DFT results

[HSE06//r²SCAN+rVV10] hydroxylated m-ZrO2(001) [7.5 bridging OH nm⁻², 3.7 OH nm⁻² → Br], reaction OH(surface) + 1/2 Br2(g) → Br(surface) + 1/2 O2(g) + 1/2 H2(g), 1.07 nm² surface cell (remark: not checked against measurements): mean reaction energy (from zero up to this coverage) = 2.07 eV